DFT results

Q: What does PET-OMAD-S (machine-learned potential) give for Ga4Ca2Sr (Immm, orthorhombic) ((001) in-plane biaxial strain of +1.2%) (remark: without LO-TO splitting)?
A: The highest-frequency Γ mode without LO–TO splitting is 197 1/cm.

Q: What does PET-OMAD-S (machine-learned potential) give for SnZnAu2SeTe3 (Cm, monoclinic)?
A: The E_form is -0.11 eV atom⁻¹.

Task: estimate the AM05 result for InLiSeS (I2_12_12_1, orthorhombic).
Answer: computed minimum direct energy gap 1.957 eV

Q: What does DFT-r2SCAN give for W3Mo2Ta (P4/mmm, tetragonal)?
A: The basal-plane resistivity due to electron-phonon scattering at 300 K is 5.468 μΩ-cm, the ρ_ph(300 K) along c is 5.992 μΩ-cm, the λ_ep is 0.245 and the electronic mean free path at T = 300 K is 18.98 nm.